First-principles data

## Ta at the [1-100](11-23) STGB in hcp Ru (tilt axis [1-100], boundary plane (11-23)), Ru substitutional site, 2.6 Å off the boundary plane, 1 solute/0.83 nm²
r²SCAN results
remark: this method missed its lab check
solute binding energy relative to a substitutional site in bulk Ru, negative if bound: -0.11 eV

## Cu at the coincidence interface of Ru(0001) with N-terminated TiN(111), substituting on the most open Ru site, one solute atom per 1.01 nm², matched at 16:13 surface cells, rotated by 13.9°, TiN strained by 0.3% and 0.3%
r²SCAN results
remark: not checked against measurements; an idealized interface, with no sites tried inside the TiN
solute binding energy relative to a substitutional site in bulk Ru, negative if bound: -0.26 eV

## Cu at the Ru(0001)/N-terminated wurtzite AlN(000-1) coincidence interface, substituting for Ru 1.0 Å from the interface plane, one solute atom per 0.76 nm², matched at 4:3 surface cells, rotated by 30°, AlN strained by 0.5% and 0.5%
r²SCAN results
remark: not checked against measurements; an idealized interface, with no sites tried inside the AlN
solute binding energy relative to a substitutional site in bulk Ru, negative if bound: -0.57 eV

## Ti at the Ru(0001)/O-terminated α-quartz SiO2(0001) coincidence interface, solute replacing the most compressed Ru atom, one per 0.82 nm², 13:4 surface-cell coincidence, 13.9° rotation, strain on SiO2 -0.9% and -0.9%
r²SCAN results
remark: not checked against measurements; an idealized interface, with no sites tried inside the SiO2; a lower, rearranged form isn't counted
solute binding energy relative to a substitutional site in bulk Ru, negative if bound: -1.94 eV

## interfacial Cu in the Ru(0001)/β-Si3N4(0001) coincidence-lattice supercell, A = 1.58 nm² per solute, coincidence lattice of 25:3 surface meshes, azimuthal rotation 30°, Si3N4 strained by 2.6% and 2.6%
r²SCAN results
remark: not checked against measurements; an idealized interface, with no sites tried inside the Si3N4
minimum segregation energy over all sites, relative to a substitutional site in bulk Ru (negative if bound): -0.96 eV